Calculated properties

At the r2SCAN level, Ca<sub>8</sub>Bi<sub>5</sub>S (I-4) shows a lattice parameter along the a axis of 9.445 angstrom and a c lattice constant of 9.693 angstrom.